Simulation summary

When an O atom (bonded to 1 In, 1 Ga and 2 Zn; 2.99 Å from the defect) at an O vacancy holding two H (charge +2; as one H on metal and a hydroxyl; the missing O was bonded to 3 In and 1 Zn; nearest metals Zn at 1.7 Å, In at 2.2 Å, In at 2.3 Å, In at 2.5 Å and Zn at 3.0 Å) in amorphous InGaZnO4 is calculated with LAK on r2SCAN geometries (remark: such values missed their lab check; a learned potential made the glass), the ¹⁷O quadrupolar coupling constant C_Q is 3.65 MHz.